[RPBE] trivalent silicon defect bonded to three carbon atoms near the interface of SiO2 on the polar faces of 4H-SiC, 0.8 Å into the 4H-SiC from interface 1, the Si face, (0001), of 4H-SiC against SiO2, total charge 0, reaction: Si• + H2O → Si-OH + H (remark: one path at one site in one model; the released atom ends up bonded, not free; not checked against measurements): energy of the initial state relative to the neutral dangling bond alone and H2O in the gas = 0.18 eV, energy of the transition state relative to the neutral dangling bond alone and H2O in the gas = 1.58 eV, energy of the final state relative to the neutral dangling bond alone and H2O in the gas = -0.81 eV